First-principles data

According to DFT (PBEsol), Nb on Si's site in CoSi2 (space group Fm-3m) (remark: not checked against measurements) has a formation energy relative to the most stable Nb site in the extreme Co-rich limit, where a native defect has zero formation energy of 0.19 eV, a formation energy relative to the most stable Nb site in the extreme Si-rich limit, where a native defect has zero formation energy of 0.61 eV and a relative formation energy of Nb (most stable site = 0) at chemical potentials midway between the two limits of 0.40 eV.

At the DFT (PBEsol) level, the Nb_Si defect in tetragonal MoSi₂ (space group I4/mmm) (remark: not checked against measurements) shows a formation energy relative to the most stable Nb site in the extreme Mo-rich limit, where a native defect has zero formation energy of 0.00 eV, a formation energy relative to the most stable Nb site in the extreme Si-rich limit, where a native defect has zero formation energy of 7.43 eV and a relative formation energy of Nb (most stable site = 0) at chemical potentials midway between the two limits of 3.11 eV.

According to DFT (PBEsol), the Nb_Ru defect in cubic RuAl (space group Pm3̄m) (remark: not checked against measurements) has a formation energy relative to the most stable Nb site in the extreme Ru-rich limit, where a native defect has zero formation energy of 3.00 eV, a formation energy relative to the most stable Nb site in the extreme Al-rich limit, where a native defect has zero formation energy of 0.73 eV and a relative formation energy of Nb (most stable site = 0) at chemical potentials midway between the two limits of 1.86 eV.

At the DFT (r2SCAN) level, the Nb_Al defect in cubic Al₃Sc (space group Pm3̄m) (remark: not checked against measurements) shows a formation energy relative to the most stable Nb site in the extreme Al-rich limit, where a native defect has zero formation energy of 2.92 eV, a formation energy relative to the most stable Nb site in the extreme Sc-rich limit, where a native defect has zero formation energy of 0.00 eV and a relative formation energy of Nb (most stable site = 0) at chemical potentials midway between the two limits of 1.19 eV.

According to DFT (r2SCAN), the Nb_Si defect in orthorhombic NiSi (space group Pnma) (remark: not checked against measurements) has a formation energy relative to the most stable Nb site in the extreme Ni-rich limit, where a native defect has zero formation energy of 0.00 eV, a formation energy relative to the most stable Nb site in the extreme Si-rich limit, where a native defect has zero formation energy of 2.86 eV and a relative formation energy of Nb (most stable site = 0) at chemical potentials midway between the two limits of 0.76 eV.